Computed values

Compound & Space group & Case & Theory & Cell volume per atom [Å3/atom] \\
\hline
orthorhombic In4P2BiSb & Pmm2 & -0.5% [100] uniaxial strain & PBEsol+D3(BJ) & 30 \\